First-principles data

r²SCAN+rVV10 predicts that the reaction PH2(tBu) → PH(tBu)* + H* (opening one of the surface's Si-Si bonds; PH2(tBu) = (tert-butyl)phosphine) on Si(100)-(2×1), with one Cl on each dimer atom (1.18 nm² cell) has a length of the P-Si bond created by the reaction, measured in the product of 2.29 Å and a length of the H-Si bond created by the reaction, measured in the product of 1.51 Å.